DFT results

DFT-r2SCAN run on Au2Al [Fm-3m], (110) surface, 4.2 Å film finished: density of states within about 0.2 eV of the Fermi level = 0.301 states/eV per atom
DFT-PBEsol run on Ga6La(101) slab [P4/nbm], film thickness 4.7 Å (remark: doubtful) finished: density of states within about 0.2 eV of the Fermi level = 0.616 states/eV per atom